First-principles data

DFT-r2SCAN run on monoclinic indium niobate, Ni incorporated on the In sublattice (NiIn), 1 in 4 finished: substitution energy = 3.38 eV
DFT-PBEsol run on Mg4YCu (Cmmm), Pb substituting for Mg (site 2 of 6), 1 in 32 finished: substitution energy = -0.61 eV
DFT-HSE06 run on orthorhombic AuCu4Sn3 (Pmm2), Ag incorporated on the Au sublattice (AgAu), 1 in 4 finished: substitution energy = 0.29 eV
DFT-r2SCAN run on Ag9Ga2Sn (P4/mmm), Pd substituting for Ag (site 2 of 4), 1 in 18 (remark: doubtful) finished: substitution energy = -0.83 eV
DFT-PBEsol run on CrB-type yttrium monosilicide, Ge incorporated on the Si sublattice (GeSi), 1 in 16 finished: substitution energy = -0.06 eV
DFT-PBEsol run on stannite-type Cu2ZnGeTe4, Hg incorporated on the Cu sublattice (HgCu), 1 in 8 finished: substitution energy = 0.35 eV
DFT-HSE06 run on FeSi-type PtAl, Cr incorporated on the Al sublattice (CrAl), 1 in 16 finished: substitution energy = 2.18 eV
MS-PBEl run on stannite Cu2HgSnTe4, Zr incorporated on the Hg sublattice (ZrHg), 1 in 4 (remark: doubtful: it includes the strain energy of another functional's geometry) finished: substitution energy = -0.37 eV
optB88-vdW run on rock-salt niobium carbide, Bi incorporated on the Nb sublattice (BiNb), 1 in 16 (remark: doubtful: it includes the strain energy of another functional's geometry) finished: substitution energy = 6.94 eV
DFT-r2SCAN run on spinel ZnGa2O4 (Fd-3m), Zr substituting for Ga, 1 in 8 finished: substitution energy = -1.45 eV
DFT-r2SCAN run on orthorhombic In3Ga2As2Sb3 (F222), Zn incorporated on the In sublattice (ZnIn) (next to 4 As), 1 in 9 finished: substitution energy = 0.58 eV
SevenNet-l3i5 (machine-learned potential) run on monoclinic Sc3In2Te6 (C2/m), Bi incorporated on the In sublattice (BiIn), 1 in 6 finished: substitution energy = 0.59 eV
DFT-PBEsol run on hexagonal yttrium disilicide (YSi2) (P6/mmm), Ru incorporated on the Si sublattice (RuSi), 1 in 16 finished: substitution energy = -1.75 eV
DFT (LDA) run on tetragonal PdAgSn4 (P4/mmm), Pb incorporated on the Sn sublattice (PbSn), 1 in 16 (remark: doubtful: it includes the strain energy of another functional's geometry) finished: substitution energy = 0.29 eV
PET-MAD-S 1.6 (machine-learned potential) run on AlB2-type NbB2 (P6/mmm), Pt substituting for Nb, 1 in 8 (remark: doubtful) finished: substitution energy = 3.76 eV
r2SCAN+rVV10 run on In5GaP3As3 (Pm), Mg substituting for In (site 2 of 5), 1 in 10 finished: substitution energy = 0.11 eV